crystal & symmetry & method & remark & absolute spin polarisation at the Fermi level [%] \\
\hline
NaTcO3 & Pnma, orthorhombic & DFT-r2SCAN & - & 0.0 \\
Na7BaUP & P4/nmm, tetragonal & DFT-r2SCAN & - & 23 \\
UPtAs & P63/mmc & DFT-r2SCAN & - & 59 \\
UTcB4 & Cmmm, orthorhombic & DFT-r2SCAN & - & 0.0 \\
Fe2MnAl & I4/mmm, tetragonal & DFT-r2SCAN & - & 0.0 \\
Th7Te12 & P-6 & r2SCAN+rVV10 & - & 4 \\
Sc2C & P-3m1 & DFT-r2SCAN & the magnetic order is undecided & 42 \\
CeFe2Si2 & I4/mmm, tetragonal & DFT-r2SCAN & - & 49 \\
TiFeSi & P-62m, hexagonal & DFT-r2SCAN & - & 29 \\
Ba3FeN3 & P63/m & DFT-r2SCAN & - & 0.0 \\
Gd3PdAl5 & P-62m, hexagonal & DFT-r2SCAN & - & 6 \\
TiNiSi-type MnCoGe & - & DFT-r2SCAN & - & 84 \\
YRu2 & P63/mmc, hexagonal & DFT-r2SCAN & - & 11 \\
half-Heusler MnPtSn & F-43m, cubic & DFT-r2SCAN & - & 26 \\
U2AsSe & C2/c, monoclinic & r2SCAN+rVV10 & - & 24 \\
Gd3PtAl5 & P-62m, hexagonal & DFT-r2SCAN & - & 7 \\